crystal, symmetry, case, method, remark, substitution energy E_sub [eV]
NbRhNi4, "F-43m, #216", "Co substituting for Rh, on 1 of 4 sublattice sites", PET-OMat-S (machine-learned potential), -, 0.73
MgLaCuGa, "F-43m, #216", "Pb substituting for Mg, on 1 of 8 sublattice sites", PET-OMat-S (machine-learned potential), -, 0.18
In3Ga5P7As, Pmm2, "Al substituting for Ga (site 4 of 5), 1 in 10", WC, doubtful: it includes the strain energy of another functional's geometry, -0.37
WMo2S5Te, "P3m1, #156", "As substituting for Te, on 1 of 7 sublattice sites", SevenNet-0 (machine-learned potential), doubtful: it includes the strain energy of another functional's geometry, -0.36
Ga5AlPSb5, "P1, #1", "Se substituting for Sb (site 5 of 5), on 1 of 10 sublattice sites", rev-vdW-DF2, doubtful: it includes the strain energy of another functional's geometry, -0.56
Sc2InAl3N6, "Pmm2, #25", "Hg substituting for Al (site 3 of 3), on 1 of 12 sublattice sites", GGA-PBEsol, -, 6.94
NbMoCoAl9, P312, "Zn substituting for Al (site 3 of 4), 1 in 27", GGA-PBEsol, -, 0.66
B-Nb2O5, C2/c, "Ni substituting for Nb, 1 in 8", r2SCAN+rVV10, doubtful: it includes the strain energy of another functional's geometry, 9.98
TiSnTe4, "I-4, #82", "In substituting for Sn, on 1 of 5 sublattice sites", HSE, -, 0.24
Zr2PtS6, P-3m1, "Bi substituting for Pt, 1 in 4", DFT-LDA, doubtful: it includes the strain energy of another functional's geometry, 1.28
ordered SnSe1.5Te0.5, "Pm, #6", "Ge substituting for Sn (next to 5 Se and 1 Te), on 1 of 8 sublattice sites", r2SCAN+D3(BJ), -, 1.00
cinnabar-type mercury(II) oxide, -, "Ti substituting for Hg, on 1 of 12 sublattice sites", r²SCAN, doubtful: it includes the strain energy of another functional's geometry, -6.50